Computed values

[HSE] alpha-Al2O3 (space group R-3c), Mg–vacancy defect pair (Mg_Al–Va_O), charge 0, spin 1/2, about C1 symmetry, nucleus: Al with 5 O at 1.80 to 1.96 Å, 2.91 Å from the atom with the most spin (remark: the isotropic part lacks core polarization): isotropic ²⁷Al hyperfine coupling a = 54.3 MHz, axial ²⁷Al hyperfine coupling b (A∥ = a + 2b) = 8.13 MHz